Computed values

| compound | symmetry | case | functional | computed Eg [eV] | experimental value |
|---|---|---|---|---|---|
| Al2W3O12 | Pbcn | - | HSE06 hybrid DFT | 6.19 | - |
| Pb2V2O5(SeO3)2 | P-1 | - | r²SCANh | 3.46 | Pb2V2O5(SeO3)2 (triclinic): band gap 2.39 eV |
| foordite tin niobate | - | - | HSE06, corrected for spin-orbit coupling | 2.65 | optical gap 2.3 eV (powder, diffuse reflectance) |
| KSi2P3 | C2/c | on the r2SCAN structure | r²SCANh | 1.73 | - |